Calculations on the Ru5Rh (001) surface [C2/m] (8.5 Å thick layer) with HSE06 yield a DOS near EF (about ±0.2 eV) of 0.846 states/eV per atom.